gaseous SnMe3(NiPr2), name: (diisopropylamido)trimethyltin | binary-encounter-Bethe (BEB) theory on G0W0 levels//ωB97X-D3(BJ) (remark: not checked against measurements) | electron energy at the ionization cross section maximum 70 eV
gaseous MgCp2(OH2), name: aquabis(cyclopentadienyl)magnesium | binary-encounter-Bethe (BEB) theory on Hartree-Fock orbitals with an ωB97M-V threshold (remark: not checked against measurements) | electron energy at the ionization cross section maximum 71 eV
gaseous [AlMe2Cl]2, name: chlorodimethylaluminium dimer | binary-encounter-Bethe (BEB) theory on G0W0 levels//ωB97X-D3(BJ) (remark: not checked against measurements) | electron energy at the ionization cross section maximum 67 eV
gaseous ZnMe(CH2tBu), name: methyl(neopentyl)zinc | binary-encounter-Bethe (BEB) theory on G0W0 levels//ωB97X-D3(BJ) (remark: not checked against measurements) | electron energy at the ionization cross section maximum 76 eV